{"compound": "Ag2LaTe4Y", "space_group": "P2_1, monoclinic", "method": "optB88-vdW", "remark": "doubtful: it includes the strain energy of another functional's geometry", "formation energy referenced to the P212121 phases of YAgTe2 and LaAgTe2 [meV atom⁻¹]": 3.084}